Simulation summary

p(2×2)-reconstructed Si(100) (initially bare, buckled dimers) after an uptake of 10.2 Cl atoms nm⁻², one impact of a neutral 25 eV Ar atom, incident along the normal, aimed at a point 0.1 Å from the highest atom, which is Cl, on a line that passes 0.10 Å from Cl 1.0 Å above the top and 1.68 Å from Si at the top, slab at 0 K | r2SCAN molecular dynamics (remark: one trajectory, not a mean) | final Ek(remaining atoms) at t = 505 fs: 7.53 eV | rise in the system's potential energy when the run ends at 505 fs: 11.82 eV | time-integrated power lost through damping to the surrounding solid at the end of the 505 fs trajectory: 5.58 eV
InGaZnO4 in the amorphous phase, O atom (bonded to 2 In and 2 Zn; 3.11 Å from the defect) at an O vacancy holding two H (charge 0; as two H on metals; the missing O was bonded to 3 In and 1 Zn; nearest metals Zn at 1.9 Å, In at 2.2 Å, In at 2.2 Å, In at 2.3 Å and Zn at 3.0 Å) | LAK on r2SCAN geometries (remark: such values missed their lab check; a learned potential made the glass; the sign means little, as η is near 1) | oxygen-17 quadrupolar coupling C_Q: -1.65 MHz